Computed values

We ran GGA-PBEsol on cubic strontium hafnate and found that its volumetric mass density is 7.591 g/cc, its average nearest-neighbour interatomic distance is 2.218 Å, its unit cell dimension a is 4.096 Å and its minimum nearest-neighbour distance for Hf is 2.048 Å. Measurements on SrHfO3 (Pm-3m) find a = 4.08 Å (perovskite, cubic perovskite cell). Measurements on SrHfO3 (orthorhombic perovskite, Pnma) find a density of 7.6 g/cm³.
We ran GGA-PBEsol on InYbAl2O6 (space group P-3m1, trigonal) (under an applied pressure of 10 GPa) (remark: 4f levels left out) and found that its hole effective mass (harmonic mean over directions) is 1.532 m_0.
We ran PET-OMat-S (machine-learned potential) on V2CoIrSi8 (space group R3m, rhombohedral) and found that its atomic volume is 14.6 Å³ per atom.
We ran DFT-LDA on GeSi4 (space group C2/m, monoclinic) (remark: doubtful) and found that its effective mass of electrons is 0.27 m_0.